Simulation summary

β-tungsten oxide (W10O29) | r2SCAN+U | ρ 7.08 g cm⁻³ | ΔE vs. competing phases 8 meV/atom | total DOS at the Fermi energy 0.09 per eV per atom [measured: density 7.15 g/cm³ (β-tungsten oxide (WO2.9), monoclinic)]
orthorhombic NbBiO4 in Cmc21, no. 36 | DFT-r2SCAN | magnetic moment 0.00 μB/atom
NdNi2Bi2 in P4/nmm, (112) surface | RPBE | RPBE ΔE_ads(*H) -0.17 eV | RPBE ΔE_ads(*Cl) -1.54 eV | RPBE adsorption energy of H relative to that of Cl 1.37 eV
orthorhombic CuYSrTe3 in Pnma, no. 62 | the study of doping limits (r2SCAN+rVV10, against HSE06's band edges) | lowest Fermi level attainable by p-type doping, referenced to the VBM -0.18 eV | EC − EF at the n-type doping limit 0.408 eV